formula & symmetry & case & theory & surface energy per unit area [J/m²] \\
\hline
(103) Cd5Au2Ba surface & Immm & - & DFT-r2SCAN & 0.55 \\
(010) PdSe4S2I2 surface & P-1 & - & r2SCAN+rVV10 & 0.17 \\
(411) PbNi6Y12 surface & Im-3 & - & DFT-r2SCAN & 1.24 \\
(010) Sn2IrCa surface & Cmcm & - & DFT-r2SCAN & 0.74 \\
(110) Sc3AsTe3 surface & I4_132 & - & r2SCAN+rVV10 & 0.68 \\
BaPd2Sb2 & P4/nmm & (113) surface & DFT-r2SCAN & 0.68 \\
(122) MnCd3Te4 surface & Pmm2 & - & r2SCAN+rVV10 & 0.41 \\
(0001) Th8Nd3 surface & R-3m & - & DFT-r2SCAN & 0.91 \\
(110) Ga3Ta5 surface & I4/mcm & - & DFT-r2SCAN & 2.53 \\
(131) Pt5Fe surface & Cmmm & - & DFT-r2SCAN & 1.76 \\
(010) Zn2MgTe3 surface & Cc & another cut & DFT-r2SCAN & 0.35 \\
(013) CoLu4Ge8 surface & Pmm2 & no spin & DFT-r2SCAN & 1.13 \\
(10-11) Th3AsN3 surface & R-3 & - & DFT-r2SCAN & 0.98 \\
(110) Au4Ti surface & I4/m & - & DFT-r2SCAN & 1.31 \\
(310) MnZn4Te4Se surface & I-4 & - & DFT-r2SCAN & 0.44 \\
(123) Al2Cu9Y3 surface & Immm & - & DFT-r2SCAN & 1.34 \\
Ca2Pd4Ge3 & Cmce & (021) surface & DFT-r2SCAN & 0.96 \\
(20-1) ZnCa2Si surface & P2_1/m & - & DFT-r2SCAN & 0.76 \\
(101) AlHg2CuS4 surface & I-42m & - & DFT-r2SCAN & 0.33 \\
Mn6Si2B & P-62m & (11-21) surface & DFT-r2SCAN & 1.91 \\
(20-1) BiTeSe4 surface & P2/m & - & r2SCAN+rVV10 & 0.24 \\
(110) CF-type Al2CaO4 surface & - & - & DFT-r2SCAN & 1.70 \\
(10-10) Pt3Li4Si surface & R32 & - & DFT-r2SCAN & 1.19 \\
(013) TiAlLiO4 surface & Imma & - & DFT-r2SCAN & 1.46 \\